First-principles data

ordered In₀.₂Ga₀.₈As in I-4m2 was studied in r²SCAN+rVV10, where its electron effective mass equals 0.04 electron masses.

The (010) surface of ordered Sc₀.₆Ga₀.₄N in Immm (slab thickness = 8.9 Å) was studied in HISS, where its electron affinity equals 2.29 eV.